Simulation summary

At the r²SCAN level, the 108 O atoms in amorphous In-Ga oxide (In:Ga = 3:1) (defect-free, quenched sample 1) (remark: such values missed their lab check; a learned potential made the glass) shows a mean size of the quadrupole coupling C_Q of ¹⁷O (over all) of 3.40 MHz, a mean size of the quadrupole coupling C_Q of ¹⁷O (over the 49 bonded to 3 metals) of 4.68 MHz and a mean size of the quadrupole coupling C_Q of ¹⁷O (over the 59 bonded to 4 metals) of 2.34 MHz.

At the HSE06 on r²SCAN geometries level, an O atom (bonded to 1 In, 1 Ga and 1 Zn; 2.75 Å from the defect) at interstitial H (charge -1; as H on metal; nearest metals Zn at 1.7 Å, In at 1.8 Å, In at 2.8 Å, Ga at 3.3 Å and Zn at 3.5 Å) in amorphous InGaZnO4 (cooled at 3 K/ps) (remark: such values missed their lab check; a learned potential made the glass; usually not the lowest form at this charge) shows a quadrupole coupling C_Q of ¹⁷O of 5.50 MHz.

According to ωB97X-D3(BJ), the protolysis transition state (MoCl₄ + (CH₃)₂NNH₂ → Mo(CH₃N(CH₃)NH)Cl₃ + HCl, gas phase) (triplet path) has a H-Cl distance (forming bond) of 1.36 Å and a H-Cl Mayer bond order (forming bond) of 0.79.

At the DD-r²SCAN level, the Va_Al defect in aluminum nitride (net spin 2 μB at charge +1 and 3 μB at charge 0) (remark: may be a broken-symmetry spin state) shows a mass-weighted displacement ΔQ between the charge states (+1/0) of 1.02 amu^½ Å and a largest displacement of an atom between the charge states (+1/0) of 0.10 Å.